First-principles data

We ran WC on the Cs-Au compound CsAu (space group Pm3̄m, #221) ((110) in-plane biaxial strain of +2.4%, no out-of-plane cell relaxation) and found that its hole mass (harmonic mean over directions) is 0.135 m_e.

We ran LAK on YGaN₂ (yttrium gallium nitride) (space group P4̄m2, #115) (biaxial ε∥ = +1.5%, (110) plane) and found that its hole mass (harmonic mean over directions) is 1.489 m_e, its energy relative to the unstrained cell is 3.494 meV/atom and its mean in-plane stress, positive in tension is 1.878 GPa.

We ran PBE+D3(BJ) on MgHgS₂ (magnesium mercury sulfide) (space group P4̄m2, #115) and found that its hole mass (harmonic mean over directions) is 0.343 m_e.

We ran PBEsol on ZnSiN2 (space group R-3m) (-0.8% biaxial strain in the (0001) plane) and found that its hole mass (harmonic mean over directions) is 0.662 m_e, its shear modulus (Hill average) is 133.3 GPa, its Young's modulus (Hill average) is 343.0 GPa, its elastic constant C11 is 581.5 GPa and its elastic constant C12 is 143.0 GPa.